DFT results

PBEsol predicts that Ca2SeTe (P-6m2) has a volume of 28.5 Å³ per atom.
SevenNet-l3i5+D3(BJ) (machine-learned potential) predicts that HfSnS$_2$Se$_2$ (P3m1, no. 156) (-0.75% uniaxial strain along [11-20]) has a volume of 23.8 Å³ per atom.
r2SCAN gives C15 ZrV2 (Fd-3m) (-2.4% biaxial strain in the (001) plane) a lowest optical phonon at the zone centre (negative if imaginary) of -34.86 cm⁻¹.
LDA predicts that ordered Sc$_{0.8}$In$_{0.2}$N (R$\bar{3}$m, no. 166) (-1% biaxial strain in the (0001) plane) has a strain normal to the (0001) plane of 0.537 %.
WC gives In2GaAsSb2 (Imm2) a calculated band gap of 0.00 eV.
MACE-MPA-0 (machine-learned potential) predicts that CsCl-type LaMg (remark: without LO-TO splitting) has a highest zone-center phonon of 199 cm⁻¹.
SevenNet-0 (machine-learned potential) predicts that HfTa2C3 (P-3m1) (-2.4% biaxial strain in the (0001) plane) has a volume of 11.4 Å³ per atom.
rev-vdW-DF2 predicts that MoSeS (molybdenum sulfide selenide) (P$\bar{3}$m1, no. 164) (+1.6% biaxial strain in the (0001) plane) has a volume of 19.6 Å³ per atom.
PBEsol gives TaMoC$_2$ (P4/mmm, no. 123) an elastic constant C13 of 136.1 GPa, an elastic constant C33 of 738.5 GPa, an elastic constant C44 of 166.6 GPa, a Poisson's ratio (Hill average) of 0.247, a longitudinal speed of sound in a polycrystal of 7.327 km/s and a transverse speed of sound in a polycrystal of 4.247 km/s.
r2SCAN gives InGaTeSe (P2/m) (-0.8% uniaxial strain along [001]) a density of states within about 0.4 eV of the Fermi level of 0.347 states/eV per atom, an energy relative to the unstrained cell of 0.240 meV/atom and a uniaxial stress, positive in tension of -0.317 GPa.
PBE gives Nb2CN (P4/mmm) a volume of 11.0 Å³ per atom.
vdW-DF-C09 predicts that AlBN$_2$ (Amm2, no. 38) (remark: doubtful: it relaxed to a cell whose proportions differ from the given one's by over 8%) has a calculated smallest direct gap of 3.008 eV.
PBE gives Zr$_6$GaSn (P$\bar{6}$m2, no. 187) (-3% biaxial strain in the (0001) plane, other dimensions held) a mean distance to the nearest neighbour of 2.987 Å, a shortest distance from Ga to its first shell of neighbours of 3.019 Å and a longest distance from Ga to its first shell of neighbours of 3.084 Å.
PBE predicts that HfZrN2 (P-6m2) (+1.6% biaxial strain in the (0001) plane, other dimensions held) (remark: doubtful) has a mean Fermi velocity of 4.695 10⁵ m/s.
BLYP predicts that ScAl3C3 (P63/mmc) has a lowest optical phonon at the zone centre (negative if imaginary) of 60.60 cm⁻¹.
r2SCAN gives HfZr$_2$VN$_4$ (C2/m, no. 12) a formation energy of -1.82 eV per atom.